Computed values

We ran r2SCAN+rVV10 on Cu(i) in SeTeZn2 [R3m] and found that its relaxation volume Ω_rel of an interstitial copper atom is 14.5 Å3 and its net cell magnetic moment change ΔM for one added Cu atom is 0.00 Bohr magnetons.
We ran r2SCAN+rVV10 on interstitial Cu in Cd4TeSe3 [P-43m] and found that its relaxation volume Ω_rel of an interstitial copper atom is 15.5 Å3 and its net cell magnetic moment change ΔM for one added Cu atom is 0.00 Bohr magnetons.
We ran r²SCAN on Cu(i) in NiSi64 [R-3m] and found that its relaxation volume Ω_rel of an interstitial copper atom is 6.5 Å3 and its net cell magnetic moment change ΔM for one added Cu atom is 0.00 Bohr magnetons.